Simulation summary

| Formula | Symmetry | Functional | Net moment [μB per atom] |
|---|---|---|---|
| orthorhombic Sb₂O₃ | Pccn | r²SCAN | 0.00 |
| β′-MoO₃ | - | r²SCAN+U | 0.00 |
| LaGaTe₂ | P2₁/m | r²SCAN+rVV10 | 0.00 |
| Y₂Ni₂In | P4/mbm | r²SCAN+rVV10 | 0.00 |
| double perovskite LiLa₂MoO₆ | - | r²SCAN+U | 0.10 |
| Cs₂Na₂B₁₀O₁₇ | C2/c | r²SCAN+rVV10 | 0.00 |
| Cd₂Sn₂Sb₃P | C2 | r²SCAN+rVV10 | 0.00 |
| ZnIn₂SnP₄ | I4̄ | r²SCAN | 0.00 |
| KTcO₄ | P2₁/c | r²SCAN+rVV10 | 0.00 |
| SrY₂Te₄ | P2/m | r²SCAN | 0.00 |
| MnGaAl3 | Imma | r²SCAN | 0.00 |
| Na2Te2 | P63/mmc | HSE06 | 0.00 |